Calculated properties

r²SCAN on HSE06 geometries predicts that the nitrogen–nitrogen complex (N_O–N_O) in m-HfO2 (charge +2, spin 1, on the O site with 3 Hf at a mean 2.08 Å and the O site with 3 Hf at a mean 2.08 Å, about C1 symmetry) has a total hafnium spin population of 0.20 electrons, a total nitrogen spin population of 1.58 electrons and a total oxygen spin population of 0.22 electrons.